cubic HfMnIr₂ [Fm3̄m], (110) surface, 8.9 Å film
functional: HSE06
remark: doubtful: it includes the strain energy of another functional's geometry
surface energy σ: 2.37 J/m^2

rhombohedral ordered Mg₀.₅Cd₀.₅Se₀.₇₅Te₀.₂₅ [R3m], (112̄0) surface, 6.5 Å film
functional: r2SCAN+D3(BJ)-ATM
remark: doubtful: it includes the strain energy of another functional's geometry
surface energy σ: 0.50 J/m^2

TiNb2Mo4Al [R-3m], (10-10) surface, 6.5 Å film
functional: r2SCAN+SOC
remark: doubtful: it includes the strain energy of another functional's geometry
surface energy σ: 2.68 J/m^2

Mn2Ag2AlS6 [C2/m], (010) surface, 10.1 Å film
functional: PBEsol
surface energy σ: 0.57 J/m^2

orthorhombic SrLaAu₃ [Cmcm], (001) surface, 6.9 Å film
functional: HSEsol
remark: doubtful: it includes the strain energy of another functional's geometry
surface energy σ: 0.93 J/m^2

Zr2Ni4ZnAl [P-3m1], (10-10) surface, 10.5 Å film
functional: HSE06
remark: doubtful: it includes the strain energy of another functional's geometry
surface energy σ: 2.32 J/m^2

PdAu3Cu2In3 [P-62m], (10-10) surface, 13.2 Å film
functional: PET-MAD-S 1.6 (machine-learned potential)
surface energy σ: 1.02 J/m^2

rhombohedral NaLuSe₂ [R3̄m], (112̄0) surface, 4.0 Å film
functional: PBEsol
surface energy σ: 0.60 J/m^2